First-principles data

Q: What does Ziman's formula (on r2SCAN's electron-phonon coupling, with PBEsol's spin-orbit correction) give for Mg2HfN2 (P-3m1, #164) (spin-orbit: if heavy)?
A: The temperature coefficient of the phonon-limited resistivity at 300 K (r2SCAN, with any spin-orbit correction) is 0.439 % per K.